First-principles data

formula & symmetry & functional & cell volume per atom [A^3/atom] \\
\hline
LiBH4 & P31c & r2SCAN & 8.2 \\